Task: estimate the rev-vdW-DF2//r2SCAN+rVV10 result for (1,3-cyclohexadiene)(methylcyclopentadienyl)iridium adsorbed on α-cristobalite SiO2(101) with 4.9 single silanols per nm² (coverage 0.61 per nm², intact) (remark: the same calculation in r2SCAN+rVV10 missed its lab check).
Answer: adsorption energy, defined as E(adsorbate/surface) − E(surface) − E(free adsorbate) -0.79 eV

Task: estimate the RPA+rSE@PBEsol//r2SCAN+rVV10 result for pyridine adsorbed on bare α-Al2O3(0001) (coverage 0.73 per nm², intact).
Answer: adsorption energy, defined as E(adsorbate/surface) − E(surface) − E(free adsorbate) -2.00 eV

Q: What does r2SCAN+rVV10 give for AlMe3 adsorbed on Si0.5Ge0.5(100)-(2×1), with one Cl on each dimer atom (coverage 0.82 per nm², intact) (remark: not checked against measurements; one random arrangement of the alloy; counts from the monomer, though the vapour can be largely dimers; at best metastable, as a reacted form is lower in r2SCAN+rVV10)?
A: The adsorption energy, defined as E(adsorbate/surface) − E(surface) − E(free adsorbate) is -0.43 eV.

Q: What does RPBE//rev-vdW-DF2 give for Ir(acac)3 adsorbed on Si-terminated IrSi(011) (axes b < a < c) (acac: acetylacetonate) (remark: the same calculation in rev-vdW-DF2 missed its lab check)?
A: The energy of adsorption (negative = exothermic) is 0.66 eV and the formation energy w.r.t. Ir(s) + CH4(g) + H2O(g) + H2(g) is 20.88 eV.

Q: What does RPA@PBEsol//r2SCAN+rVV10 give for TiCl4 adsorbed on aminated monoclinic HfO2(001), with 3.8 bridging NH2 and 3.8 bridging OH per nm² (coverage 0.95 per nm², intact) (remark: not checked against measurements; the surface is metastable, as it has a lower form)?
A: The adsorption energy, defined as E(adsorbate/surface) − E(surface) − E(free adsorbate) is -1.64 eV.

Task: estimate the RPA+rSE@PBEsol//r2SCAN+rVV10 result for bare m-ZrO2(-111) with adsorbed TiCl4 (coverage 0.75 per nm², intact) (remark: not checked against measurements).
Answer: adsorption energy, defined as E(adsorbate/surface) − E(surface) − E(free adsorbate) -3.03 eV

Task: estimate the HSE06-D3//r2SCAN+rVV10 result for Ti(NMe2)4 adsorbed on Si(100)-(2×1), with one Cl on each dimer atom (coverage 0.85 per nm², intact) (remark: not checked against measurements; the gap nearly closes, so it's sensitive to the cell and method).
Answer: adsorption energy, defined as E(adsorbate/surface) − E(surface) − E(free adsorbate) -0.64 eV

Task: estimate the ωB97M-V//r2SCAN+rVV10 result for BuSH adsorbed on β-Si3N4(0001) with 6.0 F and 6.0 NH per nm² (coverage 0.67 per nm², intact) (remark: not checked against measurements).
Answer: adsorption energy, defined as E(adsorbate/surface) − E(surface) − E(free adsorbate) -0.59 eV

Q: What does rev-vdW-DF2 give for CH3 adsorbed on Al/Ni-terminated NiAl(110) precovered with 5.3 CH3 per nm² (0.94 nm² cell) (remark: this method missed its lab check on clean surfaces)?
A: The energy of adsorption (negative = exothermic) is -1.76 eV and the change in adsorption energy relative to the clean surface (positive = weaker binding) is -0.08 eV.

Q: What does rev-vdW-DF2//r2SCAN+rVV10 give for OH/fluorinated rutile-TiO2(110) (F_t 5.2 nm⁻², F_br 5.2 nm⁻²) (coverage 0.87 per nm², intact) (remark: not checked against measurements; a self-trapped state could be lower; the gap nearly closes, so it's sensitive to the cell and method; depends on the slab's thickness; the surface is metastable, as it has a lower form; a bond of the surface opens)?
A: The adsorption energy, defined as E(adsorbate/surface) − E(surface) − E(free adsorbate) is -1.74 eV.

Q: What does r2SCAN+rVV10 give for Mo(C6H6)2 adsorbed on bare θ-TaN(0001), ending in Ta (coverage 1.12 per nm², intact) (remark: this method missed its lab check; partly dissociated, with a bond stretched by over 18%; the surface is metastable, as it has a lower form)?
A: The adsorption energy, defined as E(adsorbate/surface) − E(surface) − E(free adsorbate) is -4.95 eV.

Task: estimate the optB88-vdW//rev-vdW-DF2 result for HCHO on Si-terminated RhSi(011) (MnP prototype, axes b < a < c) (remark: the same calculation in rev-vdW-DF2 missed its lab check).
Answer: energy of adsorption (negative = exothermic) -1.62 eV and reaction energy to form it from the gases CH4, H2O and H2 0.65 eV

Task: estimate the r2SCAN+rVV10 result for SiH2(NEt2)2 adsorbed on bare Ge(100), with buckled dimers (p(2×2)) (coverage 0.39 per nm², intact) (remark: this method missed its lab check).
Answer: adsorption energy, defined as E(adsorbate/surface) − E(surface) − E(free adsorbate) -1.54 eV

Q: What does r2SCAN+rVV10 give for Zr(NEtMe)4 adsorbed on TiN(111), with a full layer of O in the places of the next N (coverage 0.68 per nm², intact) (remark: not checked against measurements; an idealized termination; a bond of the surface opens)?
A: The adsorption energy, defined as E(adsorbate/surface) − E(surface) − E(free adsorbate) is -2.18 eV.

Task: estimate the optB88-vdW//rev-vdW-DF2 result for AlH3(N(CH3)3) adsorbed on Mo(110) precovered with 5.3 Br per nm² (1.12 nm² cell) (remark: the same calculation in rev-vdW-DF2 missed its lab check on clean surfaces; the layer rearranges into a higher form than its reference, and a lower one may exist; it may split as it lands).
Answer: energy of adsorption (negative = exothermic) -2.79 eV

Task: estimate the r2SCAN+rVV10 result for HNMe2 adsorbed on bare NiSi(010), in the setting Pnma, whose b is the shortest axis (coverage 0.89 per nm², intact) (remark: not checked against measurements; the thin slab distorts; the surface is metastable, as it has a lower form).
Answer: adsorption energy, defined as E(adsorbate/surface) − E(surface) − E(free adsorbate) -1.77 eV